Simulation summary

ZnSn$_3$O$_4$ (#107)
functional: r2SCAN+D3(BJ)
remark: doubtful: the cell is unstable against strain in DFT
c$_{11}$: 187.7 GPa
c$_{12}$: 0.77 GPa
c$_{13}$: 7.13 GPa
c$_{33}$: 37.34 GPa
c$_{44}$: 5.38 GPa

ordered Ga$_{0.125}$Al$_{0.875}$N (#156), 4.5 GPa
functional: GGA-PBE
volumetric strain: -2.224 %

Ca$_3$MgF$_8$ (#65)
functional: GGA-PBE
a: 7.559 Å
unit-cell edge length b: 10.79 Å
unit-cell parameter c: 3.843 Å
D$_{calc}$: 3.140 g/cm³
mean nearest-neighbour (NN) spacing: 2.271 Å
minimum distance from Mg to its nearest neighbors: 2.204 Å

Ti2GaAl (Cmmm), -1.5% biaxial strain in the (100) plane
functional: DFT-LDA
DOS near E$_F$ (about ±0.2 eV): 0.846 states/eV per atom
Fermi-surface average of v$_F$: 3.193 10⁵ m/s